Calculated properties

At the r²SCAN level, diffusion of the pair of substitutional Cl and a vacancy on Ru sites along the Σ7 (321)[-111] symmetric tilt grain boundary in CsCl-type RuAl (remark: not checked against measurements) shows an E$_{segr}$ vs the same defect in bulk RuAl (<0 = bound) of -2.34 eV.